Simulation summary

Compound  Space group  Functional  Calculated Eg [eV]
monoclinic CuReF6  Cc, no. 9  DFT-HSE06  2.15
monoclinic Cs6SI2Cl2  C2/m, no. 12  DFT-HSE06  2.72
monoclinic Gd(SO3)F  P21/m, no. 11  DFT-r2SCAN  3.90
orthorhombic Ca5Si2Te2  Cmce, no. 64  r2SCAN+rVV10  1.20
orthorhombic Li3OsBr8  C222, no. 21  DFT-HSE06  0.81
Mg2MnF6  P42/mnm  r2SCAN+U  4.29
trigonal CsTlW2O8  P-3m1, no. 164  DFT-r2SCAN  3.80
cubic Sr2FeAlO6  Fm-3m, no. 225  DFT-HSE06  0.75